Computed values

With ωB97M-V//ωB97X-D3(BJ), we obtain for the gas-phase dissociation SnCl3(NHMe)⁺ → SnCl3 + NHMe⁺ (rearranged) (remark: not checked against measurements; the ion is at best metastable) a dissociation energy at 0 K of -0.17 eV.
With r2SCAN+rVV10, we obtain for initially bare Mo(100), after adsorbing 2.5 F per nm² (0.79 nm² cell) (remark: a rebuilt layer, which a real surface needn't reach; from a provisional projection; r2SCAN+rVV10's magnetism here may be an artefact) a mean ICOHP in the starting surface of the molybdenum–molybdenum back bonds that remain intact, surface Mo subsequently bonded to 1 added F of -2.21 eV and a mean ICOHP per intact Mo–Mo back bond in the modified surface, surface Mo carrying 1 added F of -1.95 eV.
Calculations on gaseous Hf(MeCp)Cl3 with PBE0-D3(BJ) yield a dipole moment of 4.35 D, a HOMO energy level of -7.67 eV, a calculated HOMO-LUMO energy gap of 6.08 eV, a zero point energy of 304.6 kJ/mol, a standard molar entropy at 298 K of 469 J/(mol K) and a strongest IR band position (harmonic) of 363 cm^-1.
With one-shot HSE06 on r2SCAN+rVV10 orbitals and geometries, we obtain for a free-standing (110) slab of monoclinic (P21/c) ZrO2 with 8 cation layers (with 1 × (O replaced by 2 F) on each face per 39 Å² cell) (remark: not checked against measurements; the k-mesh can miss a band edge) a depth of the bulk conduction band minimum below the mean vacuum level of the two faces of 3.74 eV.
With B2GP-PLYP-D3(BJ)//ωB97X-D3(BJ), we obtain for the SnF(NH2)2⁺ + NH2 + 2e⁻ channel in electron ionization of gas-phase SnF(NH2)3 (remark: not checked against measurements) a minimum energy thermochemically required for the reaction at 0 K of 10.64 eV.
With HSE06-D3//r2SCAN+rVV10, we obtain for Mo(NMe2)4 adsorbed on amorphous SiO2 with 4.1 F per nm² (coverage 0.69 per nm², intact) (remark: not checked against measurements; one small patch, and a learned potential made the glass; the surface is metastable, as it has a lower form; at best metastable, as a reacted form is lower in r2SCAN+rVV10) an E_slab+ads − E_slab − E_ads,free of -0.79 eV.
With r2SCAN+rVV10, we obtain for the reaction O-H* + Hf(NMe2)4 → O-Hf(NMe2)3* + HNMe2 (Hf(NMe2)4 = tetrakis(dimethylamido)hafnium) at a full inhibitor layer of chlorotrimethylsilane (bound by SiMe3Cl + H* → SiC3H9* + HCl; 2.5 per nm²) on amorphous HfO2 with 6.7 OH per 100 Å² of surface (1.19 nm² cell) (remark: not checked against measurements; a surface atom is drawn up, over an unknown barrier; from a constrained structure, not a true saddle; one patch of a glass that a learned potential made; the true top may be higher) a TS energy relative to separated reactants of 0.70 eV, an activation barrier relative to the adsorbed state of 1.61 eV and a transition-state destabilization by the inhibitor (positive if raised), inhibited minus uninhibited surface at their respective best sites of 2.75 eV.
Calculations on the surface reaction Al(C2H5)3Cl_ads → Al(C2H5)3_ads + Cl_ads on CoAl(110), Al/Co termination with RPBE//rev-vdW-DF2 yield a transition-state energy relative to the adsorbed reactant of 0.10 eV.
With ωB97X-D3(BJ), we obtain for gaseous Ta(NtBu)Br⁻ (doublet, anion of: bromo(tert-butylimido)tantalum) a zero-point energy correction of 3.447 eV.
Calculations on an O atom (neighbours Ga at 1.96 Å (which has 6 O), In at 2.10 Å (6 O), In at 2.14 Å (5 O); 2.59 Å from the defect) at interstitial H (charge -1; as H on metal; nearest metals In at 1.8 Å, In at 1.8 Å, Ga at 2.7 Å, Ga at 3.1 Å and In at 3.2 Å) in InGaZnO4 in the amorphous phase with r²SCAN (remark: such values missed their lab check; a learned potential made the glass; usually not the lowest form at this charge) yield a ¹⁷O NMR quadrupolar coupling parameter C_Q of 5.09 MHz and a quadrupole asymmetry parameter η of 0.29.
Calculations on an O atom (neighbours Zn at 1.98 Å (which has 4 O), In at 2.10 Å (5 O), Zn at 2.12 Å (5 O), In at 2.26 Å (6 O); 3.82 Å from the defect) at interstitial H (charge -1; as H on metal; nearest metals In at 1.8 Å, In at 2.0 Å, In at 2.4 Å, In at 3.2 Å and In at 3.6 Å) in a-InGaZnO (In:Ga:Zn = 4:1:1) with HSE06 ΔSCF on r2SCAN geometries (remark: not checked against measurements; a learned potential made the glass; the structure isn't a minimum in HSE06; usually not the lowest form at this charge; includes a lasting rearrangement of the glass; without the cell's charged background, about 0.2 eV higher per unit of positive charge) yield an O 1s XPS binding energy shift vs. the mean over O atoms in the defect-free film of -0.29 eV.
Calculations on a shorted capacitor of tetragonal (P4mm) PbTiO3 (001) between SrO-ended SrMoO3(001) electrodes (17 cation planes thick, ending in TiO2, cubic perovskite SrMoO3 strained to fit the film, abrupt single-domain model) with r2SCAN+rVV10 (remark: not checked against measurements) yield a minimum principal strain of the electrode matched to the film (tensile positive) of -2.6 % and a highest eigenvalue of the in-plane strain tensor of the electrode matched to the film (tension positive) of -2.6 %.
With r2SCAN+SOC + Boltzmann transport with a constant mean free path, we obtain for C14 Laves phase Na2Ba (r2SCAN structure) (remark: the same calculation in r2SCAN missed its lab check; a lower, magnetic state may exist) an ordinary low-field Hall coefficient RH for B ∥ a at 295 K (negative for electrons) of -11.9 ×10⁻¹⁰ m³/C, an ordinary weak-field Hall coefficient at 295 K with the field along the c axis (negative for electron-like carriers) of -10.3 ×10⁻¹⁰ m³/C and an ordinary Hall effect (OHE) coefficient averaged over orientations at 295 K (weak field, negative for electrons) of -11.4 ×10⁻¹⁰ m³/C.
With r2SCAN+rVV10//rev-vdW-DF2, we obtain for the dissociation step *CCH2CHCH(O)CHC → *CHCH(O)CHC + *CH2C on the (0001) facet of Ru (remark: the same calculation in rev-vdW-DF2 missed its lab check) a transition-state energy relative to the adsorbed reactant of 0.63 eV.
Calculations on a polar Pca2_1 Hf0.5Zr0.5O2(001) slab between the (110) faces of two rhodium electrodes shorted together (8 cation planes thick, ordered alloy, fcc Rh strained to fit the film, abrupt single-domain model, polarization counted from cubic fluorite, polarized from bottom to top, with one O moved from the film's outermost layer into the electrode at the top interface, one per 79 Å², neutral cell, planes counted from the interface that the polarization points away from) with r2SCAN+rVV10 (remark: not checked against measurements) yield a band shift due to the defect at cation plane 7, relative to EF of -0.44 eV and a band shift due to the defect at cation plane 8, relative to EF of -0.26 eV.
With r2SCAN+rVV10, we obtain for the reaction Si2H6(g) → SiH3* + SiH3* (dissociative adsorption) at two bonded surface atoms (bare Si and bare Si) on otherwise H-covered Si(110) (1.25 nm² cell) (remark: this method missed its lab check on barriers) an Ea from the adsorbed state of 0.36 eV, a transition state energy with respect to the isolated reactants of -0.11 eV, a backward reaction barrier of 2.45 eV and an effective energy barrier (largest climb from any state to any later state on the path) of 0.36 eV.